Simulation summary

DFT (PBEsol) gives Cl interstitial at the 1/2⟨111⟩ screw dislocation in Mo [Im-3m] (Burgers vector 1/2⟨111⟩, line along ⟨111⟩, one defect per 8.1 Å of line) (remark: the same calculation in r2SCAN missed its lab check in other metals) a binding energy to the dislocation (positive if they attract) of 3.48 eV. ωB97M-V//ωB97X-D3(BJ) predicts that gaseous Se(NHMe)2 (name: bis(methylamido)selenium) (remark: not checked against measurements; the ion is at best metastable) has an adiabatic electron affinity (the anion is in loosely held pieces) of -0.24 eV and an anion vertical detachment energy (the anion is in loosely held pieces) of 2.09 eV.